[DFT (r2SCAN)] defect chalcopyrite cadmium gallium selenide: crystal density = 5.16 g/cm^3, energy relative to competing phases = -19 meV atom⁻¹, atomisation energy per atom = 3.16 eV atom⁻¹ [observed: density = 5.32 g/cm³ (defect chalcopyrite)]
[DFT (r2SCAN)] Bi3ScO6 (R-3): crystal density = 8.33 g/cm^3, energy relative to competing phases = 106 meV atom⁻¹, atomisation energy per atom = 4.61 eV atom⁻¹
[r2SCAN+rVV10] ditungsten boride (W2B) (I4/mcm): crystal density = 17.19 g/cm^3, energy relative to competing phases = -14 meV atom⁻¹, atomisation energy per atom = 7.97 eV atom⁻¹, N(E_F) = 0.54 per eV per atom [observed: density = 17.09 g/cm³ (tetragonal, theoretical (X-ray) density)]
[DFT (r2SCAN)] Y6Co2In (Immm): crystal density = 5.47 g/cm^3, energy relative to competing phases = 13 meV atom⁻¹, atomisation energy per atom = 4.29 eV atom⁻¹, N(E_F) = 0.67 per eV per atom
[DFT (r2SCAN)] Mn8Si2B3 (Pmmn): crystal density = 6.23 g/cm^3, energy relative to competing phases = 65 meV atom⁻¹, atomisation energy per atom = 4.45 eV atom⁻¹, N(E_F) = 0.37 per eV per atom
[DFT (r2SCAN)] IrSnSe (P21/c): crystal density = 10.59 g/cm^3, energy relative to competing phases = 11 meV atom⁻¹, atomisation energy per atom = 4.74 eV atom⁻¹
[DFT (r2SCAN)] RhLaGe (Pnma): crystal density = 8.52 g/cm^3, energy relative to competing phases = 31 meV atom⁻¹, atomisation energy per atom = 5.36 eV atom⁻¹, N(E_F) = 0.31 per eV per atom
[DFT (r2SCAN)] Al35SbAs36 (P-3m1): crystal density = 4.75 g/cm^3, energy relative to competing phases = 323 meV atom⁻¹, atomisation energy per atom = 3.50 eV atom⁻¹, N(E_F) = 0.12 per eV per atom
[DFT (r2SCAN)] Pd8Ho3Sb4 (Fm-3m): crystal density = 10.69 g/cm^3, energy relative to competing phases = 33 meV atom⁻¹, N(E_F) = 0.57 per eV per atom
[r2SCAN+rVV10] NaSrSnNbO6 (F-43m): crystal density = 5.44 g/cm^3, energy relative to competing phases = 27 meV atom⁻¹, atomisation energy per atom = 5.69 eV atom⁻¹
[DFT (r2SCAN)] Hf12Mg4N15H (I4/mmm), NM calculation: crystal density = 11.23 g/cm^3, atomisation energy per atom = 6.60 eV atom⁻¹, N(E_F) = 0.184 per eV per atom
[DFT (r2SCAN)] CsCl-type RhSc: crystal density = 7.42 g/cm^3, energy relative to competing phases = -132 meV atom⁻¹, atomisation energy per atom = 5.81 eV atom⁻¹, N(E_F) = 0.27 per eV per atom
[r2SCAN+rVV10] TbRbTe2 (R-3m): crystal density = 5.62 g/cm^3
[DFT (r2SCAN)] Y7NbV8O32 (I-4): crystal density = 4.90 g/cm^3, energy relative to competing phases = 55 meV atom⁻¹, atomisation energy per atom = 6.59 eV atom⁻¹
[r2SCAN+rVV10] Cu2GeTeSe2 (Imm2): crystal density = 5.88 g/cm^3, energy relative to competing phases = 12 meV atom⁻¹, atomisation energy per atom = 3.59 eV atom⁻¹
[DFT (r2SCAN)] Au2Ge (Cmmm): crystal density = 11.57 g/cm^3, energy relative to competing phases = 151 meV atom⁻¹, atomisation energy per atom = 3.42 eV atom⁻¹, N(E_F) = 0.32 per eV per atom
[DFT (r2SCAN)] Fe3Co4Si (I4/mmm): crystal density = 7.99 g/cm^3, energy relative to competing phases = 13 meV atom⁻¹, atomisation energy per atom = 4.99 eV atom⁻¹, N(E_F) = 0.22 per eV per atom
[DFT (r2SCAN)] NiBaGe (Pnma): crystal density = 5.90 g/cm^3, energy relative to competing phases = -40 meV atom⁻¹, atomisation energy per atom = 4.07 eV atom⁻¹, N(E_F) = 0.65 per eV per atom
[r2SCAN+rVV10] half-Heusler BiPdLa: crystal density = 9.23 g/cm^3, energy relative to competing phases = -83 meV atom⁻¹, atomisation energy per atom = 4.83 eV atom⁻¹
[r2SCAN+rVV10] Ba2ZnS3 (Pnma): crystal density = 4.57 g/cm^3, energy relative to competing phases = -26 meV atom⁻¹, atomisation energy per atom = 4.54 eV atom⁻¹ [observed: density = 4.52 g/cm³ (orthorhombic, calculated from lattice parameters)]
[DFT (r2SCAN)] RhNiY2 (Amm2): crystal density = 6.82 g/cm^3, energy relative to competing phases = 12 meV atom⁻¹, N(E_F) = 0.54 per eV per atom
[DFT (r2SCAN)] rhombohedral BFO: crystal density = 8.34 g/cm^3, energy relative to competing phases = 8 meV atom⁻¹, atomisation energy per atom = 4.57 eV atom⁻¹ [observed: density = 8.33 g/cm³ (rhombohedral R3c, powder, X-ray density, XRD Rietveld)]
[r2SCAN+rVV10] NiCoB (Fmmm): crystal density = 8.34 g/cm^3, energy relative to competing phases = 19 meV atom⁻¹, atomisation energy per atom = 5.63 eV atom⁻¹, N(E_F) = 0.54 per eV per atom
[DFT (r2SCAN)] LaAsSe (Pnma): crystal density = 6.27 g/cm^3, energy relative to competing phases = 15 meV atom⁻¹, atomisation energy per atom = 4.89 eV atom⁻¹, N(E_F) = 0.00 per eV per atom